DFT results

| Formula | Space group | System | Method | Isotropic ¹⁷O hyperfine coupling a [MHz] | Axial ¹⁷O hyperfine coupling b (A∥ = a + 2b) [MHz] | Net spin on the atom (in its Voronoi cell) [electrons] | Net p spin on the atom (in its PAW sphere) [electrons] |
|---|---|---|---|---|---|---|---|
| monoclinic HfO2 | P21/c | S on O's site next to W on Hf's site, charge +1, spin 1/2, on the O site with 4 Hf at a mean 2.20 Å, about C1 symmetry, nucleus: O with 1 W at 1.95 Å and 2 Hf at 2.10 Å, 1.95 Å from the atom with the most spin | HSE06 hybrid DFT | 0.04 | -5.53 | 0.035 | 0.012 |